Simulation summary

Crystal  Symmetry  Method  Result
Ni8YSi3  C2/c  DFT (r2SCAN)  volume 12.0 Å³/atom
C7H4N2O2S2  P21/c  r2SCAN+rVV10  mean Bader charge (C) 0.09 e; mean Bader charge (H) 0.22 e; mean Bader charge (O) -0.49 e; mean Bader charge (N) -0.49 e; mean Bader charge (S) 0.22 e
Hg2SnCl2  R-3m  r2SCAN+rVV10  nearest neighbours (Sn–Cl) 2.85 Å; nearest neighbours (Hg–Hg) 3.16 Å
OsSe2Br12  C2/m  r2SCAN+rVV10  formation energy -0.18 eV/atom